formula	symmetry	case	experimental value	functional	remark	E_vac − E_VBM [eV]
SbSiTe₃	R3̄	(101̄4) slab, outermost layer Te, subsurface Te, Sb and Si, from the bulk band edges	-	HSE06	-	4.96
B3 beryllium telluride	-	(110) slab, outermost layer BeTe, subsurface BeTe, from the bulk band edges	-	r²SCAN	-	5.43
BaCa₆O(PO₄)₄	R3̄m	(112̄6) slab, outermost layer half a layer of O, subsurface Ca, O, half a layer of O and O, from the bulk band edges	-	r²SCAN	-	6.21
Ag₂CdSiSe₂S₂	C2	(001) slab, outermost layer half a layer of Cd, subsurface Se, from the bulk band edges	-	HSE06	-	5.97
ZnFeIrO₆	P3̄1c	(0001) slab, outermost layer 3 O, subsurface FeIr, from the bulk band edges	-	r²SCAN	-	8.08
DyFeO3	Pnma	(121) surface, ending in O over 2 O, O and O, from the bulk band edges	-	r2SCAN+U	4f levels left out	6.56
Mg₂CdZn₂Se₅	Imm2	(152) slab, outermost layer Mg₂CdZn₂Se₅, subsurface Mg₂CdZn₂Se₅, from the bulk band edges	-	HSE06	-	6.30
Na₂Cu₂Si₄O₁₁	P1̄	(001) slab, outermost layer O, subsurface Cu, from the bulk band edges	-	r²SCAN	-	6.39
Ba3CaPdO6	R-3c	(02-21) surface, ending in O over O and Ba, from the bulk band edges	-	HSE06	-	5.21
La3MnGa5O14	P321	(10-11) surface, ending in half a plane of Ga over 2 O, from the bulk band edges	-	HSE06	-	6.90
CaF2	Fm-3m	(111) surface, ending in F over Ca, from the bulk band edges	CaF2 (Fm-3m): ionisation energy 11.96 eV (printed as work function, Fermi energy plus half the gap)	HSE06	-	9.65
CaV₃O₇	Pnma	(110) slab, outermost layer O, subsurface V, from the bulk band edges	-	HSE06	-	6.79